* 3C-SiC (F-43m), Ag on Si's site, neutral, 3 unpaired electrons: r²SCAN + T-matrix (remark: not checked against measurements; leaves out scattering by the defect's spin or reorientation) lowest frequency of resonant phonon scattering, identified from phase shifts, sharp or broad 3.8 THz
* wurtzite aluminum nitride, N vacancy, net charge +3 e: HSE06 (partly with r²SCAN force constants) + T-matrix (remark: not checked against measurements; the defect's scattering is probably a little low; a charged defect's resonance can depend on the cell's size; a lower structure may have been missed; this charge state may not be the stable one) lowest frequency of resonant phonon scattering, identified from phase shifts, sharp or broad 6.3 THz